LDA predicts that TiZn2Sn in P4/mmm has a N(E) within ~0.2 eV of E_F of 0.314 states/eV per atom and a mean Fermi velocity ⟨v_F⟩ of 6.037 10⁵ m/s.
HSE06 gives K2TaNbO6 in Imm2 (+2% biaxial strain in the (010) plane, other dimensions held) a computed E_gap of 3.7 eV. Experimentally, unstrained KTa0.5Nb0.5O3 (alloy) has a band gap of 3.6 eV.